| crystal | space group | case | method | remark | quadrupolar coupling constant of ⁹¹Zr [MHz] |
|---|---|---|---|---|---|
| monoclinic ZrO2 | P2_1/c, no. 14 | Si_{Zr}-Y_{Zr} associate, charge 0, spin 1/2, about C1 symmetry, nucleus: Zr with 7 O at 2.05 to 2.22 Å, 2.19 Å from the atom with the most spin | PBEsol on HSE06 geometries | a lower, rearranged state exists; the sign means little, as η is near 1 | -29.7 |